Calculated properties

Calculations on an O vacancy in amorphous In-Ga-Zn oxide (In:Ga:Zn = 1:2:1) (171-atom sample no. 8) with r2SCAN + transition-state theory (remark: a learned potential made the glass; not checked against measurements; corrected for the glass's own relaxation) yield a log10 of the defect diffusion coefficient in cm²/s at 100 °C, with the Fermi level at the CBM and trapping at charge 0 of -20.8, a log10 of the defect diffusion coefficient in cm²/s at 200 °C, with the Fermi level at the CBM and trapping at charge 0 of -16.7, a log10 of the defect diffusion coefficient in cm²/s at 300 °C, with the Fermi level at the CBM and trapping at charge 0 of -14.0 and a log10 of the defect diffusion coefficient in cm²/s at 400 °C, with the Fermi level at the CBM and trapping at charge 0 of -12.1.